Computed values

When W$_{3}$Se$_{3}$S$_{2}$Te (Cm) (+4.5% shear, axes [100] and [010]) is calculated with HSE06+D3, the computed band gap is 1.4 eV.